First-principles data

Compound, Space group, Case, Method, Remark, Calculated band gap [eV], experimental value
AuTa, P4/nmm, "m/n superlattice, m = 4, n = 4", HSE, -, 0.00, -
Co4Nb3Zn, R-3m, fixed Cr3Co4Zn cell, GGA-PBEsol, -, 0.00, -
Ga3O8ScZn2, R-3m, -, HSE, -, 4.41, -
vacancy-ordered double perovskite Br6Cs2Ti, -, fixed Cs2ZrBr6 cell, DD-r2SCANH, -, 4.15, unstrained Br6Cs2Ti (Fm-3m): band gap = 1.78 eV (indirect)
cinnabar-type HgSe, P3221, -, DD-r2SCANH, -, 1.58, HgSe (F-43m): band gap = 0.0 eV (zero-gap material)
BrCl2Cs, R-3m, -, LDA, -, 2.22, -
Ba2C3CaN6, C2/m, -, HSE, -, 4.27, -
MoVCu2Ge4, P4mm, -, HSE, -, 0.00, -
Ag2Cu2MgSc, Imm2, -, HSE, -, 0.00, -
O6Sc2SnZn, R3, -2% strain applied along the [0001] axis, GGA-PBEsol, -, 3.07, -
MoReS5TeW, Cm, -, rVV10, -, 0.00, -
NaS2Sc, R-3m, fixed ScInS2 cell, r2SCAN0, -, 3.61, -
AlAu5, P4/mmm, fixed Pt5Al cell, HSE, -, 0.00, -
CaGaRh2Si, I4mm, at p = 10 GPa, HISS+SOC, -, 0.00, -
Ni2In3, P-3m1, -, M06-SX, -, 0.00, -
Ag10InSn, C2/m, "+3% biaxial strain in the (001) plane, other dimensions held", HSE, -, 0.00, -
AuSbSe2, R-3m, fixed InSbSe2 cell, HSE, -, 0.00, -
AlBiGaP, P-4m2, fixed GaAlPSb cell, mBEEF, -, 0.24, -
Li2SiZn, F-43m, -, SCAN, -, 0.30, -
Br6GeTlY, P312, -, HSE, -, 4.10, -
Zn2SO, Pmc21, -, HSE, -, 2.25, ZnO0.5S0.5 (alloy): band gap = 2.6 eV (films by pulsed laser deposition and ALD)
Cs2GeP2, Ibam, -, LDA, -, 0.96, -
NiRu2W, P4/mmm, -, r2SCAN-L, -, 0.00, -
rhombohedral BaTiO3, R3m, -, optB88-vdW, -, 2.42, "BaTiO3 (perovskite, P4mm): band gap = 3.3 eV (approximate)"
ordered ZnSe0.5Te0.5, P3m1, -, HSE, -, 1.45, "ZnSe0.5Te0.5 (alloy, F-43m): band gap = 2.12 eV"
Ba3Cd3SbAs2H3, R3, -, HSE, -, 1.72, -
AsCu2PPt2S4, Cm, at p = 4 GPa, r²SCAN, doubtful: the gap is so narrow that the bands may be crossed or inverted, 0.02, -
Al3As2BP2, Pmm2, -, HSE, -, 1.53, -
F6NiSr, R-3m, under biaxial strain of -1.5% in the (11-20) plane, mTASK, -, 2.43, -
VWPt2, C2/m, -, HISS, -, 0.00, -
Cd4PbS5, I4/mmm, -, rev-vdW-DF2, -, 0.00, -
Ag2CuMg, I4/mmm, under biaxial strain of +2.4% in the (110) plane, HSE, -, 0.00, -